Crystal & Symmetry & System & Method & Result & lab value \\
\hline
Zr3PbC & Pm-3m & - & r2SCAN+rVV10 & density 8.55 g/cc; ΔE vs. competing phases 175 meV atom⁻¹; E_coh per atom 6.28 eV per atom; D(EF) 0.62 per eV per atom & - \\
Mo₅₄O & P4̄m2 & non-spin-polarized & DFT (r2SCAN) & density 10.11 g/cc; E_coh per atom 5.58 eV per atom; D(EF) 0.58 per eV per atom & - \\
La₃Ge₂Si₂ & Immm & - & DFT (r2SCAN) & density 5.93 g/cc; ΔE vs. competing phases 27 meV atom⁻¹; E_coh per atom 4.96 eV per atom; D(EF) 0.56 per eV per atom & - \\
CuPt₂Te₆ & P3̄1m & - & r2SCAN+D4 & density 9.19 g/cc; ΔE vs. competing phases 14 meV atom⁻¹; D(EF) 0.40 per eV per atom & - \\
Cu₂GeTe₂S & Cc & - & r2SCAN+rVV10 & density 5.76 g/cc; ΔE vs. competing phases 69 meV atom⁻¹; E_coh per atom 3.55 eV per atom & - \\
Ne63Cl & Fm-3m & - & rev-vdW-DF2 & density 1.51 g/cc; ΔE vs. competing phases 26 meV atom⁻¹; D(EF) 0.24 per eV per atom & - \\
MgCrO₄ & C2/m & - & DFT (r2SCAN) & density 3.15 g/cc; ΔE vs. competing phases 14 meV atom⁻¹; E_coh per atom 5.02 eV per atom & - \\
SrCo₂Nb₂O₈ & I4₁/acd & - & r2SCAN+U & density 4.98 g/cc; ΔE vs. competing phases 110 meV atom⁻¹ & - \\
Ba₂Zn₃Ge₅ & P4̄m2 & - & DFT (r2SCAN) & density 6.24 g/cc; ΔE vs. competing phases 60 meV atom⁻¹; E_coh per atom 3.16 eV per atom; D(EF) 0.23 per eV per atom & - \\
Mg₂Ag₅Ga₃ & C2/c & - & DFT (r2SCAN) & density 7.54 g/cc; ΔE vs. competing phases 32 meV atom⁻¹; E_coh per atom 2.70 eV per atom; D(EF) 0.26 per eV per atom & - \\
LiTa₃O₈ & P2 & - & DFT (r2SCAN) & density 8.23 g/cc; ΔE vs. competing phases 20 meV atom⁻¹; E_coh per atom 7.03 eV per atom & - \\
VFe₁₄Al & Pm3̄m & - & DFT (r2SCAN) & density 7.54 g/cc; ΔE vs. competing phases 20 meV atom⁻¹; E_coh per atom 4.67 eV per atom; D(EF) 0.53 per eV per atom & - \\
P4O7S & P-1 & - & DFT (r2SCAN) & density 2.22 g/cc; ΔE vs. competing phases 69 meV atom⁻¹; E_coh per atom 4.73 eV per atom & - \\
Zn₃TeS₂ & Cc & - & r2SCAN+rVV10 & density 4.88 g/cc; ΔE vs. competing phases 40 meV atom⁻¹; E_coh per atom 3.07 eV per atom & - \\
Ho2CdS4 & Fd-3m & - & DFT (r2SCAN) & density 5.40 g/cc; ΔE vs. competing phases -8 meV atom⁻¹ & density = 5.35 g/cm³ (spinel, calculated from lattice parameter) \\
K₃GaTe₃ & P2₁/c & - & r2SCAN+rVV10 & density 3.67 g/cc; ΔE vs. competing phases 5 meV atom⁻¹; E_coh per atom 2.94 eV per atom & - \\
ScAgGe & P6₃/mmc & non-spin-polarized & DFT (r2SCAN) & density 6.77 g/cc; E_coh per atom 4.05 eV per atom; D(EF) 0.128 per eV per atom & - \\
TaRhSi & Pnma & - & DFT (r2SCAN) & density 11.92 g/cc; ΔE vs. competing phases -150 meV atom⁻¹; E_coh per atom 6.91 eV per atom; D(EF) 0.17 per eV per atom & - \\
La₃InGe & Fmm2 & - & DFT (r2SCAN) & density 6.43 g/cc; ΔE vs. competing phases 8 meV atom⁻¹; E_coh per atom 4.35 eV per atom; D(EF) 0.56 per eV per atom & - \\
bcc Y & Im-3m & no spin & r2SCAN+rVV10 & density 4.45 g/cc; E_coh per atom 4.20 eV per atom; D(EF) 2.37 per eV per atom & Y (P63/mmc): cohesive energy = 422 kJ/mol (sublimation enthalpy); Y (β, bcc, Im-3m): density = 4.25 g/cm³ (high-temperature phase) \\
CsYHgTe3 & Cmcm & - & r2SCAN+rVV10 & density 6.08 g/cc; ΔE vs. competing phases -26 meV atom⁻¹; E_coh per atom 3.42 eV per atom & - \\
HfNCl & R-3m & - & r2SCAN+rVV10 & density 7.46 g/cc; ΔE vs. competing phases -159 meV atom⁻¹; E_coh per atom 6.46 eV per atom & - \\
c-In₂O₃ & - & - & DFT (r2SCAN) & density 7.04 g/cc; ΔE vs. competing phases -519 meV atom⁻¹; E_coh per atom 4.51 eV per atom & density = 7.179 g/cm³ (D5_3), cohesive energy = 4.4626 eV per atom (cubic, 0 K) \\
Mg2NbN3 & C2/c & - & DFT (r2SCAN) & density 4.15 g/cc; ΔE vs. competing phases -164 meV atom⁻¹; E_coh per atom 5.28 eV per atom & - \\